formula	system	functional	remark	result
Si(OH)₂F–OSiH₃ + H₃O⁺(aq) (Si–O acid hydrolysis, SiO₂ cluster model)	microsolvated by 6 extra waters, 1 mol/L etchant, associative route	ωB97M-V/SMD//B3LYP-D4	this method missed its lab check; probably too high, as the hydronium must stay beside the bond	ΔE(IM3, adduct) relative to separated reactants -19.0 kJ mol⁻¹; electronic energy ΔE of transition state 4 (Si–O bond rupture) referenced to the free reactants -15.7 kJ mol⁻¹; ΔE_elec of the product complex vs. separated reactants -32.0 kJ mol⁻¹
the aqueous cleavage of the Sb-O bond of Sb(OH)2-OSb(OH)2 (a cluster model of the native oxide of a III-V compound of Sb) by acid hydrolysis with H3O⁺	3 further explicit waters, etchant at 1 mol/L, associative path	ωB97M-V/SMD//B3LYP-D4	this method missed its lab check; probably too high, as the hydronium must stay beside the bond	ΔE(IM3, adduct) relative to separated reactants -48.2 kJ mol⁻¹; ΔE_elec of the product complex vs. separated reactants -42.3 kJ mol⁻¹
acid hydrolysis of the Si-O bond in the silicon oxynitride cluster model Si(NH₂)₃-OSiH₃ by aqueous H₃O⁺	microsolvated by 3 extra waters, 1 mol/L etchant, associative route	ωB97M-V/SMD//B3LYP-D4	this method missed its lab check	ΔE(IM3, adduct) relative to separated reactants -201.2 kJ mol⁻¹; electronic energy of the fourth transition state relative to the separated reactants (2 H transfers) -90.8 kJ/mol; E(adduct INT4) − E(separated reactants) -106.9 kJ mol⁻¹; TS5 electronic energy for the Si–O scission step referenced to the reactants at infinite separation -97.6 kJ mol⁻¹; ΔE_elec of the product complex vs. separated reactants -162.4 kJ mol⁻¹
OH⁻-induced splitting of the Si–N bond of the water-solvated silicon nitride cluster Si(NH₂)(OH)₂-NH₂	microsolvated by 3 extra waters, 1 mol/L etchant, associative route	ωB97M-V/SMD//B3LYP-D4	this method missed its lab check	ΔE(IM3, adduct) relative to separated reactants -72.3 kJ mol⁻¹; E_el(TS4, H transfer) − E_el(separated reactants) -48.5 kJ mol⁻¹; E(adduct INT4) − E(separated reactants) -69.9 kJ mol⁻¹; electronic energy of the fifth transition state relative to the separated reactants (H transfer) -63.9 kJ/mol; ΔE_elec of the adduct Int5 relative to infinitely separated reactants -71.1 kJ mol⁻¹; electronic energy of the sixth transition state relative to the separated reactants (Si-N breaks) -68.6 kJ/mol
HF₂⁻-induced splitting of the Hf–O bond in a water-solvated hafnium silicate cluster (Hf(OH)₃-OSi(OH)₃)	3 extra explicit H2O, [etchant] = 1 M, incoming ligand coordinates to the metal first	ωB97M-V/SMD//B3LYP-D4	this method missed its lab check; includes the metal's uptake of water; the metal may hold too few waters; forms with a further bridge, which can be much lower, were left out	electronic energy of the third intermediate relative to the separated reactants (with the bond whole and a new group other than water on the metal) -180.0 kJ/mol; ΔE_elec of the product complex vs. separated reactants -191.3 kJ mol⁻¹
Si–N bond cleavage in Si(NHSiH₃)(NH₂)₂-NH₂ (silicon nitride cluster model) via acid hydrolysis with aqueous H₃O⁺	microsolvated by 3 extra waters, 1 mol/L etchant, associative route	ωB97M-V/SMD//B3LYP-D4	this method missed its lab check	ΔE(IM3, adduct) relative to separated reactants -162.6 kJ mol⁻¹; electronic energy ΔE of transition state 4 (Si–N bond rupture) referenced to the free reactants -117.7 kJ mol⁻¹; ΔE_elec of the product complex vs. separated reactants -202.4 kJ mol⁻¹
Si nitride Si-N scission by H₃PO₄ (Si(NH₂)₂F-NH₂ cluster, aqueous phase)	microsolvated by 3 extra waters, 1 mol/L etchant, associative route	ωB97M-V/SMD//B3LYP-D4	this method missed its lab check	ΔE(IM3, adduct) relative to separated reactants -148.1 kJ mol⁻¹; E_el(TS4, H transfer) − E_el(separated reactants) -143.6 kJ mol⁻¹; E(adduct INT4) − E(separated reactants) -176.6 kJ mol⁻¹; electronic energy of the fifth transition state relative to the separated reactants (3 H transfers) -161.2 kJ/mol; ΔE_elec of the adduct Int5 relative to infinitely separated reactants -221.2 kJ mol⁻¹; electronic energy of the sixth transition state relative to the separated reactants (Si-N breaks) -163.1 kJ/mol
Si–O bond cleavage in SiF₃-OSiH₃ (SiO₂ cluster model) by HF with HCl in aqueous solution	associative mechanism, 3 additional explicit waters, preformed etchant complex at 1 mol/L	ωB97M-V/SMD//B3LYP-D4	this method missed its lab check	ΔE(IM3, adduct) relative to separated reactants -62.2 kJ mol⁻¹; electronic energy of the fourth transition state relative to the separated reactants (Si-O breaks and H transfer) -32.8 kJ/mol; ΔE_elec of the product complex vs. separated reactants -47.3 kJ mol⁻¹